Calculated properties

At the rev-vdW-DF2 level, CH₃CH₂I(a) → CH₂CH₂I(a) + H(a) on the Ir(111) surface with a preadsorbed fluorine density of 11.6 atoms/nm² (slab area 1.03 × 10⁻¹⁴ cm² per cell) shows a C-H distance in the transition state (breaking bond) of 1.57 Å, a magnitude of the transition state's imaginary frequency (rigid slab) of 767 cm-1, a net Bader charge on the adsorbate in the transition state of 0.82 e and a zero-point correction to the forward barrier of -0.14 eV.
At the r²SCAN level, Cᵢ diffusion in tungsten disilicide (WSi₂) (I4/mmm, No. 139) (highest saddle on the diffusion path lying in the (001) plane, nearest neighbours of C: 2 Si, 2 W, host Si displaced from lattice positions) (remark: rough, from a coarse k-mesh) shows a relaxation volume of 11.7 Å³.